Computed values

trigonal Mg3Cd5O8 (P3m1, #156) (in the unit cell of Mg3Zn5O8) was studied in PBEsol, where its average nearest-neighbor distance equals 1.935 Å and its avg. NN distance at the Cd site (4 neighbors) equals 2.045 Å.
Within rev-vdW-DF2, trigonal ZrSnTe4 (P3m1, #156) (in the unit cell of TiSnTe4) is found to have an average nearest-neighbor distance of 2.916 Å and an avg. NN distance at the Zr site (6 neighbors) of 2.902 Å.
Within PBEsol, Ti2GaAl (Cmmm) (+1.5% biaxial strain in the (100) plane, other dimensions held) is found to have an average nearest-neighbor distance of 2.783 Å, a shortest Ga–neighbor distance in the first coordination shell of 2.783 Å and a distance from gallium to the furthest atom in its first coordination sphere of 2.841 Å.
Within PBEsol, a 2D sheet of ReMoTe4 is found to have an average nearest-neighbor distance of 2.677 Å, a separation of the outermost nuclei along the surface normal of 4.021 Å, a cell length a of 3.351 Å, a unit cell dimension b of 6.160 Å and an avg. NN distance at the Te site (3 neighbors) of 2.718 Å.
Within PBEsol, hexagonal Mn3Sn (P6_3/mmc, #194) (+1.6% biaxial strain in (0001), no Poisson relaxation) is found to have an average nearest-neighbor distance of 2.515 Å, a shortest Sn–neighbor distance in the first coordination shell of 2.731 Å and a distance from tin to the furthest atom in its first coordination sphere of 2.744 Å.
Within PBEsol, orthorhombic NbSi (Cmmm, #65) (in the unit cell of ZrSi) is found to have an average nearest-neighbor distance of 2.735 Å and an avg. NN distance at the Nb site (12 neighbors) of 2.932 Å.
Within PBEsol, a 2D sheet of TiSnSe4 (in-plane strain: +3.2%, biaxial) is found to have an average nearest-neighbor distance of 2.605 Å, a separation of the outermost nuclei along the surface normal of 3.045 Å, a shortest Sn–neighbor distance in the first coordination shell of 2.710 Å and a distance from tin to the furthest atom in its first coordination sphere of 2.778 Å.
In2Si2O7 (C2/m) (+2.4% uniaxial strain along [100], other dimensions held) was studied in PBEsol, where its average nearest-neighbor distance equals 1.732 Å, its shortest Si–neighbor distance in the first coordination shell equals 1.630 Å and its distance from silicon to the furthest atom in its first coordination sphere equals 1.650 Å.
trigonal HfMoCN (P3m1, #156) (-3.6% biaxial strain in (0001), no Poisson relaxation) was studied in r²SCAN, where its average nearest-neighbor distance equals 2.176 Å, its shortest N–neighbor distance in the first coordination shell equals 2.203 Å and its distance from nitrogen to the furthest atom in its first coordination sphere equals 2.238 Å.
Within PBE, δ′-dititanium nitride (+3% biaxial strain in (001), no Poisson relaxation) is found to have an average nearest-neighbor distance of 2.046 Å, a shortest N–neighbor distance in the first coordination shell of 2.046 Å and a distance from nitrogen to the furthest atom in its first coordination sphere of 2.143 Å.
Within PBEsol, hexagonal molybdenum phosphide (-3% strain along [11-20], no Poisson relaxation) is found to have an average nearest-neighbor distance of 2.413 Å, a shortest P–neighbor distance in the first coordination shell of 2.413 Å and a distance from phosphorus to the furthest atom in its first coordination sphere of 2.425 Å.
Within r²SCAN, trigonal Pd2Cu2InSnBi2 (P3m1, #156) (strained +3.38% in shear between [1-100] and [0001]) is found to have an average nearest-neighbor distance of 2.670 Å, a shortest Bi–neighbor distance in the first coordination shell of 2.725 Å and a distance from bismuth to the furthest atom in its first coordination sphere of 2.864 Å.
trigonal magnesium germanium nitride (MgGeN2) (P3m1, #156) (+1% biaxial strain in (0001), no Poisson relaxation) was studied in PBEsol, where its average nearest-neighbor distance equals 1.885 Å and its distance from nitrogen to the furthest atom in its first coordination sphere equals 2.160 Å.
Within PBEsol, B2 WMo (Pm-3m, #221) (-4.5% strain along [111], no Poisson relaxation) is found to have an average nearest-neighbor distance of 2.600 Å, a shortest Mo–neighbor distance in the first coordination shell of 2.600 Å and a distance from molybdenum to the furthest atom in its first coordination sphere of 2.709 Å.
orthorhombic Th3Tl5 (Cmcm, #63) (+1% biaxial strain in (001), no Poisson relaxation) was studied in r²SCAN, where its average nearest-neighbor distance equals 3.183 Å, its shortest Th–neighbor distance in the first coordination shell equals 3.159 Å and its distance from thorium to the furthest atom in its first coordination sphere equals 3.656 Å.
beta-sodium bisulfate (strained +2.4% in shear between [100] and [010]) was studied in r²SCAN, where its average nearest-neighbor distance equals 1.449 Å, its shortest H–neighbor distance in the first coordination shell equals 1.003 Å and its distance from hydrogen to the furthest atom in its first coordination sphere equals 1.004 Å.